Calculated properties

substitutional Hf on an In site near the amorphous HfO2/amorphous In2O3 interface, 1.6 Å into the amorphous In2O3 from interface 1, at a site bonded to 6 O by hybrid DFT (HSE06) (remark: one site in one model) => net spin moment (charge state +1) 0.00 μB, length of the Hf atom's shortest bond, to O (charge state +1) 2.004 Å, intrinsic atomic orbital (IAO) charge of the Hf atom (charge state +1) 1.58 e
β-Si3N4(0001) with 6.0 NH2 and 6.0 NH per nm², reaction N-H* + BF3 → N-BF2* + HF (first ligand exchange), 1.50 nm² cell by HSE06-D3(BJ)//r2SCAN+rVV10 with a ωB97M-V cluster correction (remark: r2SCAN+rVV10 missed its lab check on barriers; a lower path may exist) => activation barrier (from the adsorbed state) 1.73 eV, transition-state energy (relative to the separated reactants) 0.31 eV, reverse barrier (from the adsorbed products) 0.49 eV
MgZn7Se8 in F-43m, interstitial Mo, an ordered alloy, in the growth that favours it most, with chemical potentials relative to the elements of 0 eV for Mo by r2SCAN with HSE06 band edges (remark: a lower state may be missing; an unsure finite-size correction; not checked against measurements) => formation energy with Fermi level at valence band top (charge +4) 1.29 eV, formation energy with Fermi level at valence band top (charge +3) 0.52 eV
bulk AlP (F-43m) in which Ge substitutes for 6.25% of the P (N_Ge = 1.5×10²¹ cm⁻³), periodic array of neutral dopants, at the undoped r2SCAN lattice, no spin-orbit coupling by LAK on r2SCAN geometries (remark: not checked against measurements; its carriers are neither clearly free nor bound) => shift of the conduction band edge on doping (aligned at the host's cores) 0.073 eV, spectral weight kept by the conduction band edge 99 %, share of the conduction band edge on Ge 2.3 %
dissociation of N(CH3)2* into CH3NCH2* and H* on the Si-terminated Mo3Si(110) surface precovered with 11.8 Si atoms/nm², 1.35 nm² cell by r2SCAN+rVV10//rev-vdW-DF2 (remark: not checked against measurements; the surface itself rearranges) => reaction energy (each species adsorbed separately) -0.08 eV
ruthenium–ligand bond scission Ru(CH2C(CH)CH2)* → Ru* + CH2C(CH)CH2* on Al/Ru-terminated RuAl(110) by r2SCAN+rVV10//rev-vdW-DF2 (remark: this method puts whole depositions too far uphill; the slab's lower magnetic state isn't used) => reaction energy (each species adsorbed separately) 0.56 eV
wurtzite AlN in P63mc, substitutional P on the Al site (P_Al), net spin 1 μB at charge +1 and 0 μB at charge 0, in a metastable form at charge +1 by DFT (r2SCAN) (remark: one charge is never the lowest (negative U); this method missed its lab check) => transition level above valence band (+1/0) 2.69 eV, transition level below conduction band (+1/0) 2.21 eV
amorphous In-Zn-O with In:Zn = 1:2, In atom (bonded to 5 O at 2.07 to 2.22 Å), defect-free, quenched sample 6 by HSE06 on r2SCAN geometries (remark: such values missed their lab check, which had only other elements; a learned potential made the glass) => quadrupole coupling C_Q of ¹¹⁵In 398 MHz
the aqueous cleavage of the Ge-Ge bond of Ge(OGeH3)(GeH3)2-GeH3 (a cluster model of germanium under its native oxide) by water, 3 further explicit waters, in pure water, associative path by PBE0-D3(BJ)/SMD//B3LYP-D4 (remark: this method missed its lab check; the change with temperature is unreliable; ωB97M-V's barriers for Ge and SiGe are far above those from measured etch rates) => log10 of the Eyring rate per bond in s⁻¹ (80 °C, in pure water) -9.2, log10 of the Eyring rate per bond in s⁻¹ (160 °C, in pure water) -6.8
bare Cu(111), C atom (bonded to O and Ni, and to Cu of the surface; one of 3 alike) of intact adsorbed Ni(CO)4, coverage 1.14 per nm² by r2SCAN on r2SCAN+rVV10 geometries => Bader charge of C (ground state) 0.84 e, Bader charge of C (with the core hole, counting its charge) 0.14 e, adsorbate's gain of Bader electrons with the core hole (which overstates the charge transfer) 1.09
W in place of one Nb atom 3.3 Å below the Si-terminated NbSi2(10-12) surface by rev-vdW-DF2 => distance from W to the nearest Nb 3.22 Å
Br at the coincidence interface of Cu(111) with bcc Ta(110), one solute atom per 0.78 nm², matched at 14:10 surface cells, rotated by 10.2°, Ta strained by 3.1% and -2.7% by RPBE (remark: not checked against measurements; an idealized interface, with no sites tried inside the Ta) => segregation energy from a substitutional site in bulk Cu (negative if bound) (most stable site) -0.79 eV
shorted PbZr0.5Ti0.5O3-based FeCAP (P4mm phase, (001) orientation) with Ir(001) electrodes, 16 cation planes thick, ending in (Zr,Ti)O2 below and PbO above, ordered alloy, fcc Ir strained to fit the film, abrupt single-domain model, polarized away from the top interface, planes counted from the interface that the polarization points away from by r2SCAN+rVV10 (remark: not checked against measurements) => mean cation Bader charge in cation plane 1 1.36 e, mean cation Bader charge in cation plane 2 2.45 e, mean cation Bader charge in cation plane 3 1.40 e, mean cation Bader charge in cation plane 4 2.46 e, mean cation Bader charge in cation plane 5 1.40 e, mean cation Bader charge in cation plane 6 2.46 e
In3AlAs4 in P-43m, Bi on In's site, an ordered alloy by hybrid DFT (HSE06) => lowest stable charge 0.00 e
SiH3SiH2SiH2/PtSi(011) (b < a < c setting, Si-terminated) with 15.8 Si/nm² preadsorbed, 1.58 nm² cell by r2SCAN+rVV10//rev-vdW-DF2 (remark: the same calculation in rev-vdW-DF2 missed its lab check on clean surfaces; the surface itself rearranges; the layer rearranges into a lower form than its reference; the search may have missed a lower arrangement of the layer) => formation energy (against SiH4(g) and H2(g)) -1.03 eV, change in adsorption energy from the clean surface (positive if weaker) 0.16 eV
ScAl3 in Pm-3m, Ni randomly substituted for Al, 12.0 per 100 lattice sites, or 16% of the Al sites, atoms at rest, averaged over directions by r2SCAN + Kubo-Greenwood on PBEsol geometries => residual resistivity 91.4 μΩ cm, residual resistivity per defect concentration 7.6 μΩ cm per % of sites
amorphous Al2O3 between W(110) electrodes with 6.2 more O per nm², O atom (bonded to 1 Si at 1.61 Å and 2 Al at 1.83 to 1.97 Å; bonded to the added Si; 3.8 Å into the amorphous Al2O3 from the electrode's outer plane) at Si on Al's site (3.1 Å into the amorphous Al2O3 from the electrode's outer plane) in a stack by LAK ΔSCF on r2SCAN geometries (remark: atoms' shifts narrowly missed their lab check; one small model of the interface; the stack has a lower, rebuilt form; includes a wider rearrangement of the stack) => core-level O 1s binding-energy shift (relative to the same atom without the defect) 0.97 eV
gaseous Hf(CH3)3Cl by ωB97X-D3(BJ) => dipole moment 1.67 D
diamond cubic Si in Fd-3m, Ge on Si's site next to Se on Si's site, charge +1, spin 1/2, about C3v symmetry, nucleus: Si with 3 Si at 2.34 to 2.35 Å and 1 Se at 2.51 Å, 4.21 Å from the atom with the most spin, mean of 3 alike by r2SCAN on HSE06 geometries (remark: probably depends on the cell's size; the isotropic part lacks core polarization) => isotropic ²⁹Si hyperfine coupling a -27.3 MHz, axial ²⁹Si hyperfine coupling b (A∥ = a + 2b) -11.6 MHz
gaseous Sc(NCO)3, name: tris(isocyanato)scandium by r2SCAN-D4//ωB97X-D3(BJ) (remark: not checked against measurements; this method's vertical and adiabatic electronic energies are in an impossible order, so at least one is poor) => vertical ionization energy 9.83 eV, adiabatic ionization energy 9.93 eV
amorphous oxide with a metal composition of In:Ga:Zn = 1:4:1, Ga atom (bonded to 4 O; 3.95 Å from the defect) at an O vacancy (charge +2; the missing O was bonded to 2 Ga and 1 Zn; nearest metals Ga at 2.3 Å, Zn at 2.4 Å, Ga at 2.6 Å, Ga at 3.5 Å and Ga at 3.6 Å) by HSE06 on r2SCAN geometries (remark: such values missed their lab check; a learned potential made the glass) => quadrupole coupling C_Q of ⁷¹Ga -22.0 MHz
wurtzite GaN in P63mc, Mo on Ga's site, charge +1, spin 1, about C3v symmetry, nucleus: Ga with 4 N at 1.93 to 1.98 Å, 3.24 Å from the atom with the most spin, mean of 6 alike by hybrid DFT (HSE06) (remark: the isotropic part lacks core polarization) => principal ⁶⁹Ga hyperfine value (smallest in size) 38.4 MHz, principal ⁶⁹Ga hyperfine value (middle in size) 38.5 MHz, principal ⁶⁹Ga hyperfine value (largest in size) 45.8 MHz
W in Im-3m, ordered alloy formed by replacing 1 out of every 16 W atoms with Sb, neutral W15Sb cell of symmetry Pm-3m, in tension along [100], other stresses relaxed by RPBE => true tensile stress (at 15% tensile strain) 20.8 GPa, true tensile stress (at 16.2% tensile strain) 20.6 GPa, true tensile stress (at 17.5% tensile strain) 19.6 GPa
free-standing (111) slab of polar orthorhombic (Pca21) HfO2 with 6 cation layers, polar axis c, with 1 × (OH⁻ added on the positive face and H⁺ added on the negative face), doped with 2 N for O and 1 O vacancy per 45 Å² cell, dopants in the outermost cation layer at the polarization's negative face by LDA on r2SCAN+rVV10 geometries (remark: the same calculation in r2SCAN+rVV10 missed its lab check; includes a lasting rearrangement of the host; the doped film is only metastable with the dopants in the middle) => segregation energy from the film's middle (negative if favorable) -0.655 eV per N
monoclinic ZrO2 in P21/c, Co on Zr's site, charge -1, spin 2, about C1 symmetry, nucleus: O with 1 Co at 2.11 Å and 3 Zr at 2.15 to 2.27 Å, 2.11 Å from the atom with the most spin by r2SCAN on HSE06 geometries => quadrupole coupling eQVzz/h of ¹⁷O -1.66 MHz, net spin on the atom (in its Voronoi cell) 0.113 electrons
diamond (C), Ag on a lattice site (Ag_C), net spin 3 μB at charge 0 and 2 μB at charge -1 by HISS (remark: the spin is unsure; this method missed its lab check) => transition level above valence band (0/-1) 3.75 eV, transition level below conduction band (0/-1) 2.27 eV
clean a-InGaZnO4 surface, etch step (*Br)(*OH)GaBr2 → the surface without it + GaBr3(g) (GaBr3 leaving; once the site has reacted with 3 HBr), at the Ga that starts bonded to O at 1.93, Br at 2.28, Br at 2.28 and Br at 2.39 Å, whose 1.93 Å bond breaks, 1.16 nm² cell by r2SCAN+rVV10 (remark: one patch of a glass that a learned potential made) => highest occupied level of the slab (before the step, relative to vacuum) -7.10 eV, lowest unoccupied level of the slab (before the step, relative to vacuum) -5.19 eV, highest occupied level of the slab (after the step, with any gaseous product gone, relative to vacuum) -7.08 eV, lowest unoccupied level of the slab (after the step, with any gaseous product gone, relative to vacuum) -5.23 eV
B4 ZnO, substitutional Ag on the Zn site neighboring substitutional N on the O site (Ag_Zn–N_O), charge +1, spin 1/2, about Cs symmetry, nucleus: O with 4 Zn at 1.94 to 1.98 Å, 4.08 Å from the atom with the most spin, mean of 2 alike by PBEsol on HSE06 geometries (remark: this charge is never the stable one; the ground state is unsure) => isotropic ¹⁷O hyperfine coupling a 2.29 MHz, axial ¹⁷O hyperfine coupling b (A∥ = a + 2b) 0.62 MHz, quadrupole coupling eQVzz/h of ¹⁷O -0.60 MHz, net spin on the atom (in its Voronoi cell) -0.004 electrons
clean bixbyite In2O3(111), ligand transfer O* + POCl3 → O-POCl2* + Cl*, which hands Cl to a top In atom (originally bonded to 5 O), 1.78 nm² cell by r2SCAN+rVV10 (remark: not checked against measurements; the ligand ends on another atom) => reaction energy (from the separated reactants to the product) -3.16 eV, reaction energy (from the separated reactants to the product, at the best site found) -3.48 eV
amorphous oxide with a metal composition of In:Ga:Zn = 2:1:3, O atom (neighbours Zn at 1.94 Å (which has 4 O), Zn at 1.97 Å (4 O), In at 2.08 Å (5 O), Zn at 2.47 Å (5 O); 3.86 Å from the defect) at an O vacancy (charge +2; the missing O was bonded to 1 In and 3 Zn; nearest metals Zn at 1.9 Å, Zn at 2.1 Å, In at 2.5 Å, Zn at 2.6 Å and Zn at 3.1 Å) by DFT (r2SCAN) (remark: not checked against measurements; a learned potential made the glass; without the cell's charged background, about 0.2 eV higher per unit of positive charge; with the core hole its sign may differ) => initial-state O 1s binding-energy shift (relative to its element's mean in the defect-free film) -0.47 eV, initial-state O 1s binding-energy shift (relative to the same atom without the defect) -0.64 eV
Ni(CH2CHCH2)Cp adsorbed on Ni/Si-terminated NiSi(111) precovered with 2.6 H per nm², 1.16 nm² cell by rev-vdW-DF2 (remark: this method missed its lab check on clean surfaces) => formation energy (against Ni(CH2CHCH2)Cp(g)) -1.22 eV, change in adsorption energy from the clean surface (positive if weaker) 0.70 eV
[CoBr2(H2O)4] in water, octahedral, quartet by ωB97M-V/SMD//B3LYP-D4 with 12 explicit outer waters => total intrinsic atomic orbital charge on the outer waters 0.17 e